Calculated properties

crystal, case, experiment, theory, net magnetic moment μ [μB per atom]
D03 Mn3Ga, "+3% biaxial strain in (111), no Poisson relaxation", "Mn3Ga (cubic D0_3, Fm-3m): saturation moment per atom 0.133 μB (film, 300 K, on V-buffered MgO, possible atomic disorder)", PBEsol, 0.01